Crystal  Space group  Case  Theory  Remark  Result
cubic platinum (Pt)  Fm-3m, no. 225  freestanding [111]-oriented nanowire, 0.73 nm in diameter,, longitudinal transport at 300 K, 19 atoms per period, from projections onto atom-centered spheres  DFT-PBEsol  -  relative contribution of under-coordinated atoms to the ballistic conductance 96.0 %
cubic cobalt monosilicide (CoSi)  P213, no. 198  freestanding (100) thin film (t = 1.31 nm), thickness: 24 atomic layers, termination on both faces: Co/Si cut 0.87 Å above the next Co/Si layer, temperature: 300 K, current direction: more conductive in-plane <100>, projection: atomic spheres  DFT-r2SCAN  magnetic here, unlike the bulk, perhaps spuriously; functionals differ widely on its moments  fraction of the ballistic conductance carried by layer 1 from the top (Co) 6.7 %; fraction of the ballistic conductance carried by layer 2 from the top (Si) 1.1 %; fraction of the ballistic conductance carried by layer 3 from the top (Si) 1.3 %; fraction of the ballistic conductance carried by layer 4 from the top (Co) 10.9 %; fraction of the ballistic conductance carried by layer 5 from the top (Co) 7.5 %; fraction of the ballistic conductance carried by layer 6 from the top (Si) 0.4 %
cubic Mo-Al compound Mo3Al  Pm-3n, no. 223  freestanding (100) thin film (t = 0.93 nm), 7-layer slab, Al/Mo-terminated on both sides, transport along the lower-conductivity in-plane <100> direction at 300 K, projected onto atomic spheres  DFT-r2SCAN  -  fraction of the ballistic conductance carried by layer 7 from the top (Al/Mo) 27.1 %
cubic molybdenum (Mo)  Im-3m, no. 229  freestanding (110) thin film (t = 2.9 nm), slab of 13 atomic layers, ordered N adlayer (7.1 atoms/nm²) on the top surface, 300 K, transport along [1-1-1], projected onto atomic spheres  DFT-r2SCAN  -  ballistic conductance projected onto layer 12 from the top, normalized to the total 6.9 %; ballistic conductance projected onto layer 13 from the top, normalized to the total 13.1 %
tetragonal niobium arsenide (NbAs)  I41md, no. 109  freestanding (001) thin film (t = 1.18 nm), 8-atomic-layer film with inequivalent surfaces, ordered Cl overlayer (8.3 atoms nm⁻²) on the Nb-terminated top side, at 300 K, current parallel to the less conductive in-plane <100> axis, atomic-sphere projection  DFT-r2SCAN  -  fraction of the ballistic conductance carried by layer 6 from the top (As) 2.9 %; fraction of the ballistic conductance carried by layer 7 from the top (Nb) 18.0 %; fraction of the ballistic conductance carried by layer 8 from the top (As) 16.7 %
cubic iridium (Ir)  Fm-3m, no. 225  freestanding (110) thin film (t = 0.95 nm), 7 atomic layers thick, [1-10] transport at 300 K, states projected onto atom-centered spheres  DFT-r2SCAN  -  ballistic conductance projected onto layer 1 from the top, normalized to the total 18.6 %; ballistic conductance projected onto layer 2 from the top, normalized to the total 14.1 %; ballistic conductance projected onto layer 3 from the top, normalized to the total 10.9 %; ballistic conductance projected onto layer 4 from the top, normalized to the total 13.1 %
hexagonal tantalum nitride (TaN)  P-6m2, no. 187  freestanding (10-10) thin film (t = 0.51 nm), 4 at. layers, dissimilar faces, top Ta-term., T = 300 K, I ∥ [0001], atomic-sphere-projected  DFT-r2SCAN  a lower magnetic state may have been missed  fraction of the ballistic conductance carried by layer 1 from the top (Ta) 76.5 %; fraction of the ballistic conductance carried by layer 2 from the top (N) 7.6 %; fraction of the ballistic conductance carried by layer 3 from the top (Ta) 12.1 %; fraction of the ballistic conductance carried by layer 4 from the top (N) 3.7 %
cubic scandium trialuminide (Al3Sc)  Pm-3m, no. 221  freestanding [111]-oriented nanowire, 1.68 nm in diameter,, longitudinal transport at 300 K, one 92-atom Al69Sc23 unit per period, from projections onto atom-centered spheres  DFT-r2SCAN  the k-mesh may miscount a channel  relative contribution of under-coordinated atoms to the ballistic conductance 66.0 %
cubic niobium (Nb)  Im-3m, no. 229  freestanding [111]-oriented nanowire, 0.99 nm in diameter,, longitudinal transport at 300 K, 12 atoms per period, from projections onto atom-centered spheres  DFT-r2SCAN  the relaxation wasn't fully converged; magnetic here, unlike the bulk, perhaps spuriously; functionals differ widely on its moments  relative contribution of under-coordinated atoms to the ballistic conductance 88.0 %
Os  P63/mmc  free-standing 1.9 nm thick (10-10) film, 16 atomic layers, both faces Os-terminated and cut 0.79 Å above the next layer, 300 K, current along [1-210], by projection on atomic spheres  DFT-r2SCAN  magnetic here, unlike the bulk, perhaps spuriously; functionals differ widely on its moments  ballistic conductance projected onto layer 7 from the top, normalized to the total 5.3 %; ballistic conductance projected onto layer 8 from the top, normalized to the total 4.8 %
cubic nickel monoaluminide (NiAl)  Pm-3m, no. 221  freestanding (110) thin film (t = 3.04 nm), slab of 15 atomic layers, ordered N adlayer (8.6 atoms/nm²) on the top surface, 300 K, transport along [001], projected onto atomic spheres  DFT-r2SCAN  the adsorbed layer is unstable against desorbing as molecules  fraction of the ballistic conductance carried by layer 6 from the top (Al/Ni) 6.5 %; fraction of the ballistic conductance carried by layer 7 from the top (Al/Ni) 6.4 %; fraction of the ballistic conductance carried by layer 8 from the top (Al/Ni) 6.3 %; fraction of the ballistic conductance carried by layer 9 from the top (Al/Ni) 6.6 %; fraction of the ballistic conductance carried by layer 10 from the top (Al/Ni) 6.5 %; fraction of the ballistic conductance carried by layer 11 from the top (Al/Ni) 6.1 %
hexagonal ruthenium (Ru)  P63/mmc, no. 194  freestanding (11-20) thin film (t = 0.95 nm), 7 atomic layers thick, [0001] transport at 300 K, states projected onto atom-centered spheres  DFT-r2SCAN  magnetic here, unlike the bulk, perhaps spuriously; functionals differ widely on its moments  ballistic conductance projected onto layer 1 from the top, normalized to the total 17.3 %; ballistic conductance projected onto layer 2 from the top, normalized to the total 14.0 %; ballistic conductance projected onto layer 3 from the top, normalized to the total 12.8 %; ballistic conductance projected onto layer 4 from the top, normalized to the total 11.8 %